Q: What does r2SCAN+rVV10 give for non-polar orthorhombic (Pbcn) HfO2 with Sn on 6.25% of the cation sites (clamped to the polar phase's (001) plane at -2% biaxial strain, in its own lowest orientation, one quasi-random Hf30Sn2O64 cell)?
A: The mean Bader charge of Sn is 2.62 e, the mean Bader charge of Hf is 2.74 e and the mean Bader charge of O is -1.37 e.